First-principles data

Task: estimate the DFT (r2SCAN) result for Fe2RhP (I-4).
Answer: enthalpy of formation -0.34 eV atom⁻¹

Task: estimate the r²SCANh result for Li4Be3Ge2O9 (P63cm).
Answer: enthalpy of formation -2.39 eV atom⁻¹

Task: estimate the DFT (r2SCAN) result for NbMoB2 (Amm2).
Answer: enthalpy of formation -0.69 eV atom⁻¹

Task: estimate the rev-vdW-DF2 result for hafnium tritelluride (P21/m).
Answer: enthalpy of formation -0.62 eV atom⁻¹

Task: estimate the DFT (r2SCAN) result for V2F9 (P1).
Answer: enthalpy of formation -2.99 eV atom⁻¹

Q: What does r²SCAN+rVV10 give for Pd2S3Cl (C2/m)?
A: The enthalpy of formation is -0.41 eV atom⁻¹.

Task: estimate the r²SCAN+rVV10 result for Rb2ThF6 (P-62m).
Answer: enthalpy of formation -3.92 eV atom⁻¹

Q: What does DFT (PBE) give for Y2Hf5O13 (P1)?
A: The enthalpy of formation is -3.48 eV atom⁻¹.

Task: estimate the DFT (PBE) result for Li4LaTe3 (R-3m).
Answer: enthalpy of formation -1.15 eV atom⁻¹

Task: estimate the DFT (r2SCAN) result for PbW2O7 (I4/mmm).
Answer: enthalpy of formation -2.03 eV atom⁻¹

Q: What does optB86b-vdW give for Pt2Te3 (R-3m)?
A: The enthalpy of formation is -0.31 eV atom⁻¹.

Task: estimate the DFT (r2SCAN) result for K2MgCl4 (I4/mmm).
Answer: enthalpy of formation -2.22 eV atom⁻¹

Task: estimate the optB86b-vdW result for Ca3InGeI5 (P3m1).
Answer: enthalpy of formation -1.27 eV atom⁻¹

Task: estimate the r²SCAN+U result for Co2FeSb3O12 (P21212).
Answer: enthalpy of formation -1.50 eV atom⁻¹

Q: What does r²SCAN+rVV10 give for LiVN2 (Fdd2)?
A: The enthalpy of formation is -0.97 eV atom⁻¹.

Q: What does HSEsol give for RbAgSe2 (P4/mbm)?
A: The enthalpy of formation is -0.50 eV atom⁻¹.